Simulation summary

Calculations on orthorhombic CaMgNiAl2Si [Cmcm] with r²SCAN yield a formation enthalpy of -0.38 eV/atom.
Calculations on cubic CaAuN [F-43m] with r²SCAN yield a formation enthalpy of -0.10 eV/atom.
Calculations on LiBaIrH6 [R3m] with r²SCAN yield a formation enthalpy of -0.60 eV/atom.
With r²SCAN, we obtain for Hf2NiRh5 [P4/mmm] a formation enthalpy of -0.74 eV/atom.